Q: What does PBE+D3(BJ) give for ZrSnSSe3 [P3m1]?
A: The cell length a is 3.754 Å and the cell length c is 11.95 Å.